compound, case, theory, remark, isotropic ⁶⁹Ga hyperfine coupling a [MHz], axial ⁶⁹Ga hyperfine coupling b (A∥ = a + 2b) [MHz]
GaN, "complex formed by interstitial fluorine and manganese on the gallium site (Fᵢ–Mn_{Ga}), charge +1, spin 1, about Cs symmetry, nucleus: Ga with 4 N at 1.93 to 1.98 Å, 3.23 Å from the atom with the most spin, mean of 2 alike", r2SCAN on HSE06 geometries, may be spin-contaminated; the isotropic part lacks core polarization; in a test radical the isotropic part was over 25% off the all-electron value, 30.8, 0.99